Simulation summary

Crystal  System  Theory  Substitution energy [eV]
WC-type HfS  Se_{S}, 1 in every 18 substituted  PET-OMat-S (machine-learned potential)  0.82